Simulation summary

Within r2SCAN, Sn2Au15Ca2 in R-3m, no. 166 is found to have an absorptive part ε_2 of the interband dielectric function averaged from 800 to 2500 nm of 43.